Simulation summary

With r²SCAN, we obtain for Ta₈W₂Mo (space group C2/m) a volume-normalized absorption cross section of a small nanosphere in water (400–700 nm) of 14 μm²/μm³ and a volume-normalized absorption cross section of a small nanosphere in water (700–1350 nm) of 5.2 μm²/μm³.